Co3Sc2Si5 in C2/c, #15 / DFT (r2SCAN) / ρ 4.99 g/cm3 / ΔE vs. competing phases -3 meV/atom / cohesive energy 5.24 eV atom⁻¹ / D(EF) 0.28 per eV per atom
C3Nb2Ti in P-3m1, #164 / DFT (r2SCAN) / ρ 6.85 g/cm3 / ΔE vs. competing phases 10 meV/atom / cohesive energy 7.50 eV atom⁻¹ / D(EF) 0.31 per eV per atom
SrGe2 in Pnma / DFT (r2SCAN) / ρ 4.76 g/cm3 / ΔE vs. competing phases 16 meV/atom / cohesive energy 3.74 eV atom⁻¹
Cu5Ni5Y2 in Pmmm, #47 / DFT (r2SCAN) / ρ 7.93 g/cm3 / ΔE vs. competing phases 1 meV/atom / cohesive energy 4.50 eV atom⁻¹ / D(EF) 0.56 per eV per atom
CoAl3O6 in R3 / DFT (r2SCAN) / ρ 4.61 g/cm3 / ΔE vs. competing phases 24 meV/atom / cohesive energy 6.03 eV atom⁻¹
AuF5Zn in P-1, #2 / DFT (r2SCAN) / ρ 6.09 g/cm3 / ΔE vs. competing phases 11 meV/atom / cohesive energy 3.11 eV atom⁻¹
O4SnZr in P2/c, #13 / r2SCAN+rVV10 / ρ 6.26 g/cm3 / ΔE vs. competing phases 43 meV/atom / cohesive energy 6.31 eV atom⁻¹
CaBeO2 in P3121 / DFT (r2SCAN) / ρ 3.21 g/cm3 / ΔE vs. competing phases 33 meV/atom / cohesive energy 5.96 eV atom⁻¹